Calculations on the (110) surface of Ca4Au5In in P4/mmm (5.0 Å film) with DFT (PBEsol) (remark: doubtful) yield a N(E) within ~0.2 eV of EF of 0.510 states/eV per atom.
Calculations on YScPd2 in Fm-3m with DFT (PBEsol) yield a N(E) within ~0.2 eV of EF of 0.668 states/eV per atom, an average vF of 5.984 10⁵ m/s, a Hill shear modulus of 30.28 GPa, a Young's modulus (Voigt–Reuss–Hill average) of 83.20 GPa, a single-crystal elastic constant C11 of 154.4 GPa and a single-crystal elastic constant C12 of 87.60 GPa.
With hybrid DFT (HSE06), we obtain for VPd(100) surface in P4/nmm, #129 (13.8 Å film) (remark: doubtful: a missing or small moment may come from starting with too little spin, or none) a N(E) within ~0.2 eV of EF of 0.604 states/eV per atom.
With rev-vdW-DF2, we obtain for Pd2AuSi4(10-11) surface in R-3m, #166 (10.0 Å film) a N(E) within ~0.2 eV of EF of 0.321 states/eV per atom.